First-principles data

crystal; symmetry; case; method; result
MnPd5Si; P4/mmm; -; DFT (LDA); mean atomic volume 14.2 A^3/atom
Rh3AgCu2Al2; Pmmm; +0.8% [010] uniaxial strain; AM05; electronic density of states near the Fermi level (within about 0.2 eV) 0.371 states/eV per atom
Pd2Sn; P63/mmc; -; PET-OMat-S (machine-learned potential); ΔE_f -0.51 eV/atom
FePt2Ni; P4/mmm; (001) in-plane biaxial strain of +0.75%; HISS; "electronic density of states near the Fermi level (within about 0.2 eV) 0.201 states/eV per atom; spin polarisation near the Fermi level -31.09 %; highest spin magnetic moment among all atomic sites 3.762 μB"